[DD-PBE0 on HSE06 geometries] monoclinic hafnium dioxide, point defect Co_i, +1 charge state, spin-1, near-Ci geometry: sum of Co atomic spin populations = 1.91 electrons, sum of Hf atomic spin populations = -0.05 electrons, sum of O atomic spin populations = 0.15 electrons
[DD-PBE0 on HSE06 geometries] gallium mononitride (GaN), point defect Co_i, charge state +2, total spin 3/2, approximate point group C3v: sum of Co atomic spin populations = 2.47 electrons, sum of Ga atomic spin populations = 0.05 electrons, sum of N atomic spin populations = 0.48 electrons
[PBEsol on HSE06 geometries] elemental silicon (Si), Ge_Si–Co_i center, charge +1, spin 1, about C2v symmetry: sum of Co atomic spin populations = 1.31 electrons, sum of Ge atomic spin populations = 0.01 electrons, sum of Si atomic spin populations = 0.68 electrons